| compound | space group | system | method | result |
|---|---|---|---|---|
| rhombohedral Hf2PSe2 | R-3m, No. 166 | - | r2SCAN+D3(BJ) | electronic density of states near the Fermi level (within about 0.2 eV) 0.279 states/eV per atom |
| tetragonal CoPtCuAl5 intermetallic | P4mm, No. 99 | (110) surface plane, 8.0 Å slab | HSE12s | electronic density of states near the Fermi level (within about 0.2 eV) 0.275 states/eV per atom; spin polarization near EF -10.59 %; highest spin magnetic moment among all atomic sites 1.856 Bohr magnetons |
| cubic TiNb intermetallic | Pm-3m, No. 221 | (110) surface plane, 4.6 Å slab | MS0 | electronic density of states near the Fermi level (within about 0.2 eV) 1.516 states/eV per atom |
| monoclinic scandium tungsten carbide Sc2W2C3 | C2/m, No. 12 | - | DFT-LDA | electronic density of states near the Fermi level (within about 0.2 eV) 0.336 states/eV per atom |
| monoclinic NbW4 intermetallic | C2/m, No. 12 | (110) surface plane, 4.2 Å slab | SCAN+rVV10 | electronic density of states near the Fermi level (within about 0.2 eV) 0.917 states/eV per atom |
| cubic hafnium zirconium nitride Hf6Zr2N | Fm-3m, No. 225 | - | optB88-vdW | electronic density of states near the Fermi level (within about 0.2 eV) 1.062 states/eV per atom |
| trigonal Fe2Ga3 intermetallic | P-3m1, No. 164 | (0001) surface plane, 19.5 Å slab | r²SCAN | electronic density of states near the Fermi level (within about 0.2 eV) 0.384 states/eV per atom; spin polarization near EF -10.60 %; highest spin magnetic moment among all atomic sites 2.749 Bohr magnetons |
| tetragonal TiW8 intermetallic | I4/mmm, No. 139 | (110) surface plane, 13.4 Å slab | GGA-PBEsol | electronic density of states near the Fermi level (within about 0.2 eV) 0.496 states/eV per atom |